Computed values

DFT-r2SCAN run on Al5ZnTi4 (P4/m, No. 83) finished: Fermi-level DOS projected onto Ti 3d orbitals (per eV per Ti atom) = 1.01, Fermi-level DOS projected onto Zn 3d orbitals (per eV per Zn atom) = 0.013, Fermi-level DOS projected onto Al 3p orbitals (per eV per Al atom) = 0.15